DFT results

formula, symmetry, theory, result
rhombohedral titanium zirconium chromium nitride TiZr2CrN4, "R3m, rhombohedral", DFT (PBEsol), calculated band gap 0.00 eV
tetragonal NaIn3As2Se2, "P-4m2, tetragonal", HSE06 hybrid DFT, calculated smallest direct gap 1.114 eV
tetragonal Ba2Ag3Se2Te2, "I4/mmm, tetragonal", PET-OMAD-S (machine-learned potential), formation energy -0.69 eV/atom
monoclinic CdGe2O2Cl2, "C2/m, monoclinic", rev-vdW-DF2, electron effective mass 0.57 m_e